At the r2SCAN+rVV10 level, BeHF (space group Aem2, #39) shows a magnetic moment of 0.00 μB/atom.